TiHgO$_3$ in R$\bar{3}$, no. 148 | HSE06 hybrid DFT | calculated E$_g$: 3.00 eV
Sn$_6$HgPbCa$_{20}$As$_6$Se$_{18}$ in P31m, no. 157 | r2SCAN+rVV10 | calculated E$_g$: 1.06 eV
BeCo$_3$Ta$_2$ in P6$_3$/mmc, no. 194 | r2SCAN meta-GGA | calculated E$_g$: 0.00 eV
SnTi$_4$O$_{10}$ in P$\bar{1}$, no. 2 | HSE06 hybrid DFT | calculated E$_g$: 3.52 eV
GaMgF$_5$ in C2/c, no. 15 | HSE06 hybrid DFT | calculated E$_g$: 8.05 eV
AgW$_3$V$_5$Ti in Cmme, no. 67 | r2SCAN meta-GGA | calculated E$_g$: 0.00 eV
Sn$_2$GeO$_6$ in P4$_2$/mnm, no. 136 | evGW0 | calculated E$_g$: 3.75 eV
Mo$_3$AlSi$_2$ON$_8$H$_3$ in Cm, no. 8 | r2SCAN+D4 | calculated E$_g$: 1.82 eV